Simulation summary

Fe4RhCo3 in P4/mmm, neutral Rh vacancy, 32-atom cell, from the pure elements by DFT (PBEsol) → formation enthalpy 1.43 eV